According to r2SCAN+rVV10, perovskite CaTiO3 with 3 Nd for Ca and 3 Al for Ti in 8 formula units (one quasi-random cell, stress-free) (remark: not checked against measurements; the perovskite cell's tilts and polarity may come from its cation order) has an energy relative to 0.625 perovskite CaTiO3 + 0.375 perovskite NdAlO3 of 55.5 meV per formula unit.